Calculated properties

| Formula | Symmetry | System | Method | Remark | Result |
|---|---|---|---|---|---|
| the gas-phase dissociation ZrOBr2⁻ → ZrOBr⁻ + Br | - | - | ωB97M-V//ωB97X-D3(BJ) | not checked against measurements; spin-contaminated | dissociation energy at 0 K 4.93 eV |
| perovskite-type SrTiO₃ in which cerium replaces 1 of the titanium atoms in 4 formula units | - | sp. gr. P1, zero external stress | r²SCAN+rVV10 | not checked against measurements | average bond length at the Sr sites 2.711 Å; shortest Sr bond length 2.494 Å; ECN of Sr 9.3; greatest distance of any Sr atom from its ideal site 0.25 Å; average bond length at the Ce sites 2.200 Å; shortest Ce bond length 2.174 Å |
| CCHCHC adsorbed on Si-terminated C49-TiSi2(021) (axes a < c < b) | - | - | RPBE//rev-vdW-DF2 | the same calculation in rev-vdW-DF2 missed its lab check | ΔE_form (ref. CH₄(g) and H₂(g)) 6.03 eV |
| tetragonal titanium trialuminide | No. 139 | free-standing wire, 0.46 nm across and running along [100],, D022 structure, 4 atoms per repeat, as Al3Ti | RPBE on rescaled r²SCAN geometries | not checked against measurements | excess energy with respect to bulk at 0 K 1.583 eV atom⁻¹; effective surface energy γ_eff at 0 K (excess energy per nominal area) 1.80 J m-2 |
| wurtzite Al0.67Sc0.33N with B on 16.7% of the cation sites | - | (0001) film at -2% biaxial strain, one quasi-random Al24Sc16B8N48 cell, single domain | r²SCAN+rVV10 | not checked against measurements | elastic constant C11 303 GPa; elastic constant C12 168 GPa; elastic constant C13 128 GPa; elastic constant C33 248 GPa; elastic constant C44 82 GPa |
| gas-phase dissociative electron attachment e⁻ + SiCpF → SiCp + F⁻ | - | - | B2GP-PLYP-D3(BJ)//ωB97X-D3(BJ) | not checked against measurements | minimum energy thermochemically required for the reaction at 0 K 2.93 eV |
| the 180° domain wall on (21-30) in wurtzite CuI | - | an IDB* with a kink every 2½ cells, whose step moves those kinks, at -3% biaxial strain across the polar axis | PBEsol | not checked against measurements | domain-to-domain polarization change, ΔP 58.6 μC/cm² |
| orthorhombic Cu₃Al | No. 59 | V_Cu, in the setting with a < b | RPBE + transition-state theory with r²SCAN vibrations | the same calculation in r2SCAN missed its lab check on diffusion in compounds | log10 Dd ∥ a (defect diffusivity in cm²/s, T = 300 °C) -8.1 |
| nitrogen incorporated in place of oxygen in an amorphous InGaZnO₄ network quenched at 3 kelvin per picosecond | - | O site originally coordinated by Zn (1.98 Å) and three In (2.15, 2.17 and 2.19 Å) | r²SCAN | a learned potential made the glass; not checked against measurements, and a related check on crystals missed; a single hole may be bound too weakly; one site in one model | (+1/0) level's depth below the conduction band minimum 0.85 eV; (0/−1) level's depth below the conduction band minimum 0.62 eV; (+1/0) level relative to the valence band maximum 0.70 eV; (0/−1) level relative to the valence band maximum 0.93 eV |
| Si₂N₂O with an amorphous structure | - | reaction Si-N + HBr → Si-Br + H-N of one molecule with one Si-N bond, bond with min. ETS among those tested | rev-vdW-DF2 on r²SCAN+rVV10 geometries | barely checked against measurements; a learned potential made the glass; probably about 0.2 eV too low, to judge by coupled cluster on molecules; the molecule may have easier ways to react; the attacked bond doesn't fully break | energy barrier relative to the most stable pre-reaction complex at the bond 0.20 eV |
| GeH₄ on unpassivated CoSi₂(111), Si-Co-Si trilayer-terminated | - | coverage 0.91 per nm², reacted: split into GeH2 (on Co and Si) and 2 × H (on Si), 2 Ge-H bonds opened | r²SCAN+rVV10 | not checked against measurements; other products may be lower | reaction energy for chemisorption from the gas, with reaction at the surface (negative = exothermic) -1.32 eV |
| the aqueous reaction Si(NH2)2(OSiH3)(NHSiH3) + H2O → SiH3(NH2) + Si(OH)(NH2)2(OSiH3) | - | undissociated molecules at 1 mol/L in pure water, no explicit solvent | ωB97M-V/SMD//B3LYP-D4 | checked against only a few measurements | ΔG of reaction (25 °C) -36.8 kJ/mol; reaction energy (electronic, no ZPE or thermal corrections) -23.6 kJ/mol |
| gaseous AlMe(NMe2)2 | - | name: bis(dimethylamido)(methyl)aluminium | r²SCAN-D4//ωB97X-D3(BJ) | not checked against measurements; the ion is at best metastable | adiabatic electron affinity -0.05 eV; VDE of the anion 0.76 eV |
| w-Al₀.₈₃Sc₀.₁₇N:In with In at 8.33% of cation sites | - | fully relaxed, single Al₃₆Sc₈In₄N₄₈ SQS | r²SCAN+rVV10 | - | effective coordination number (ECN) of Al 4.0; d_mean(Al), bond length 1.903 Å; effective coordination number (ECN) of In 4.0; d_mean(In), bond length 2.115 Å; effective coordination number (ECN) of Sc 4.0; d_mean(Sc), bond length 2.070 Å |
| Ir(cyclo[CH2CHCHCHCHCH])(EtCp) adsorbed on Ir(211) | - | - | r²SCAN+rVV10//rev-vdW-DF2 | the same calculation in rev-vdW-DF2 missed its lab check | formation energy with Ir(s), CH₄(g) and H₂(g) as reference states 9.63 eV |
| gaseous Ru(allyl)Br | - | name: (allyl)bromoruthenium | PBE0-D3(BJ)//ωB97X-D3(BJ) | not checked against measurements; a ground state's spin is unsure | adiabatic ionization energy 7.78 eV |
| WC | P-6m2 | Cu migration by the interstitial mechanism | r²SCAN | - | QTAIM charge of Cu in the ground-state configuration -0.20 e; Cu magnetic moment in the lowest-energy configuration 0.0 μB; ground-state relaxation volume 13.2 Å³; nearest copper-carbon separation in the lowest-energy state 1.84 Å; nearest copper-tungsten separation in the lowest-energy state 2.33 Å |
| H₃PO₄-assisted hydrolysis of the Si–N bond in the silicon nitride cluster model Si(NH₂)(OH)₂-NHSiH₃ in aqueous solution | - | microsolvated by 3 extra waters, 1 mol/L etchant, associative route | r²SCAN-D4/SMD//B3LYP-D4 | this method missed its lab check | G_rel of the 3rd intermediate (adduct, T = 25 °C, zero at isolated reactants) -32.3 kJ/mol; Gibbs free energy of the fourth transition state (Si-N bond cleavage) relative to the separated reactants at 25 °C -16.4 kJ/mol; ΔG(separated reactants → product complex) at 25 °C -59.7 kJ/mol |
| the gas-phase dissociative electron attachment e⁻ + BMe2Br → BMe2⁻ + Br | - | - | B2GP-PLYP-D3(BJ)//ωB97X-D3(BJ) | not checked against measurements | minimum energy thermochemically required for the reaction at 0 K 4.54 eV |
| a-HfO₂ (6.7 OH/nm²) | - | reaction Hf(NEtMe)4 → HfC12H32N4(H)* (in which the surface's O-H bond parts, with what it took from the surface in brackets; Hf(NEtMe)4 = tetrakis(ethylmethylamido)hafnium) at a full inhibitor layer of acetylacetone (enol) (bound by Hacac + OH* → C5H7O2* + H2O; 3.3 per nm²), 1.19 nm² slab cell, gas phase at 10 Pa | transition-state theory on HSE06-D3(BJ)//r²SCAN+rVV10 | not checked against measurements; a product has no bond to the surface, and might desorb; crowded by its periodic images; one patch of a glass that a learned potential made; the product can fall back, so it assumes a further step that takes 1 s; with estimated vibrations | log10(net TOF / s⁻¹) at 150 °C, without competing reactions -27.9; log10(net TOF / s⁻¹) at 250 °C, without competing reactions -26.4; log10(net TOF / s⁻¹) at 350 °C, without competing reactions -25.4 |
| the reaction Al(CH3CH(CH2)CH3)2* + Ta(CH3)3Cl2* → Al(CH3CH(CH2)CH3)2Cl* + Ta(CH3)3Cl* on Al-terminated Al3Ta(110) | - | - | harmonic transition-state theory on RPBE//rev-vdW-DF2 | a pose with a barely broken bond is lower; further bonds break past the saddle | log₁₀(k_−1/s⁻¹), reverse step, per site with θ = 1 for each reacting adsorbate, T = 300 °C -1.6 |
| quartz (silica) | No. 154 | Hg_Si, total magnetic moment 1 μB for q = -1 and 0 μB for q = -2, metastable configuration at q = -1 | HISS | one vibration describes it poorly; such values missed their lab check | SHR in charge state -1, from the geometry of charge state -2 48; effective vibrational quantum ħΩ at charge -1 along the generalized coordinate Q between charge states -1 and -2 16 meV; SHR in charge state -2, from the geometry of charge state -1 52; effective vibrational quantum ħΩ at charge -2 along the generalized coordinate Q between charge states -1 and -2 19 meV; FWHM at 0 K of the luminescence from electron capture by a centre of charge -1 0.54 eV; free-to-bound emission linewidth at 0 K (hole capture in charge state -2) 0.52 eV |
| regular network O atom close to the interface of amorphous Al₂O₃ on amorphous In₃GaZn₂O₈ | - | 5.2 Å into the amorphous Al2O3 from interface 1, total charge +1, reaction: O-H → H on another O, sought towards the channel's middle | r²SCAN | one path at one site in one model; only H's modes are counted; not checked against measurements | ΔZPE of the forward barrier for H -0.127 eV; zero-point energy contribution to the forward reaction barrier for deuterium -0.090 eV; zero-point shift of the backward barrier, protium -0.128 eV; zero-point energy correction to the reverse barrier for deuterium -0.091 eV; ΔZPE of reaction for H 0.001 eV; ΔE_ZPE (reaction, D) 0.001 eV |
| glassy In₂O₃ | - | In atom (bonded to 5 O; 3.54 Å from the defect) at an O vacancy (charge +2; the missing O was bonded to 4 In; nearest metals In at 2.0 Å, In at 2.4 Å, In at 2.5 Å, In at 2.7 Å and In at 3.2 Å) | LAK on r²SCAN geometries | such values missed their lab check, which had only other elements; a learned potential made the glass; includes a lasting rearrangement of the glass | ¹¹⁵In NMR quadrupolar coupling parameter C_Q -169 MHz |